compound, system, functional, remark, result
the reaction Mo((CH3)3CN)2(N(CH3)2)2* → Mo((CH3)3CN)(N(CH3)2)2* + (CH3)3CN* on Mo(110) precovered with 3.4 C2H5 per nm², 1.75 nm² cell, rev-vdW-DF2, this method missed its lab check on clean surfaces' barriers, "energy of the transition state relative to the gas-phase reactant -1.61 eV; energy of the transition state less that on the clean surface, both relative to the gas 2.61 eV"
formation of cyclo[C(CH₃)CH₂CH₂CH₂CH₂]* and H* from cyclo[CH(CH₃)CH₂CH₂CH₂CH₂]* on the Ru(0001) facet, -, RPBE//rev-vdW-DF2, -, energy of the transition state relative to the gas-phase reactant 1.64 eV